HSE06 on r²SCAN geometries gives an O atom (bonded to 1 In and 4 Zn; 3.07 Å from the defect) at an O vacancy holding one H (charge +1; as H on metal; the missing O was bonded to 2 In and 2 Zn; nearest metals Zn at 1.9 Å, In at 2.1 Å, In at 2.2 Å, Zn at 2.7 Å and Zn at 3.4 Å) in amorphous In-Zn oxide (In:Zn = 1:2) (remark: such values missed their lab check; a learned potential made the glass; includes a lasting rearrangement of the glass; the sign means little, as η is near 1) an electric quadrupole coupling constant C_Q of the O-17 nucleus of -1.43 MHz.